Computed values

| crystal | symmetry | method | near-Fermi-level density of states (DOS, window half-width ≈ 0.4 eV) [states/eV per atom] | HfNi₄As₂–HfNi₄P₂ mixing energy (P42/mnm endmembers as reference) [meV per atom] |
|---|---|---|---|---|
| Hf2Ni8As3P | Amm2 | DFT (PBEsol) | 0.686 | 2.513 |